r2SCAN+rVV10 gives BiI3-type FeCl₃ a magnetic moment per atom of 0.00 μB/atom.

PBE gives orthorhombic Cs₂PbO₃ (Cmc2₁) a magnetic moment per atom of 0.00 μB/atom.

HSEsol predicts that tetragonal Tl₂CdSiTe₄ (I4̄2m) has a magnetic moment per atom of 0.00 μB/atom.

PBE gives 1T-Ta₂CS₂ a magnetic moment per atom of 0.00 μB/atom.

r²SCAN gives hexagonal CoPt (P6₃/mmc) a magnetic moment per atom of 1.16 μB/atom. Experiment gives CoPt (L1_0, P4/mmm) a saturation moment per atom of 0.95 μB (sample only partially ordered, neutron diffraction).

r²SCAN gives tetragonal La₃Y₅Mg₅Zn₂ (I4mm) a magnetic moment per atom of 0.10 μB/atom.

r²SCAN predicts that orthorhombic V₂MnCoB₄ (Pmm2) has a magnetic moment per atom of 0.00 μB/atom.

r2SCAN+rVV10 gives tetragonal RaCd₂As₂ (I4/mmm) a magnetic moment per atom of 0.00 μB/atom.

r²SCAN predicts that monoclinic KScBr₄ (P2/c) has a magnetic moment per atom of 0.00 μB/atom.

r2SCAN+U gives monoclinic CsCr₂Cl₆ (Cm) a magnetic moment per atom of 0.00 μB/atom.

PBE predicts that NaCaP (P4/nmm) has a magnetic moment per atom of 0.00 μB/atom.

r²SCAN predicts that rhombohedral NaSCN (R3m) has a magnetic moment per atom of 0.00 μB/atom.

r²SCAN predicts that orthorhombic Ta₅Nb₆Re₃Os₄ (Cmmm) has a magnetic moment per atom of 0.00 μB/atom.

r2SCAN+U gives trigonal CsFe₃O₆ (P312) (remark: the magnetic order is undecided) a magnetic moment per atom of 0.30 μB/atom.

r2SCAN+rVV10 predicts that tetragonal BiSc₃O₄Cl₄ (P4mm) has a magnetic moment per atom of 0.00 μB/atom.

r²SCAN predicts that tetragonal Gd₂Pt₃AuGe₄ (P4̄m2) has a magnetic moment per atom of 0.00 μB/atom.